{"formula": "Al1 Mn1 Os1", "sg": "P-1", "xc": "r2SCAN meta-GGA", "formation energy [eV per atom]": -0.36}
{"formula": "A15 Nb3Au", "xc": "DFT (PBE)", "formation energy [eV per atom]": -0.11}
{"formula": "H6 Nb1 Ti3", "sg": "R-3m", "xc": "DFT (PBE)", "formation energy [eV per atom]": -0.36}
{"formula": "NaNi2FeO6", "sg": "P-1", "xc": "r2SCAN meta-GGA", "formation energy [eV per atom]": -1.24}
{"formula": "Ba1 Be1 O6 Si2", "sg": "P21/c", "xc": "r2SCAN meta-GGA", "formation energy [eV per atom]": -3.11}
{"formula": "F2 O1 Sn2", "sg": "C2/m", "xc": "r2SCAN+rVV10", "formation energy [eV per atom]": -2.04}
{"formula": "Bi1 Li1 Sr1", "sg": "P63/mmc", "xc": "DFT (PBE)", "formation energy [eV per atom]": -0.84}
{"formula": "ordered KAuTe0.5S0.5", "sg": "P-62m", "xc": "DFT (PBE)", "formation energy [eV per atom]": -0.68}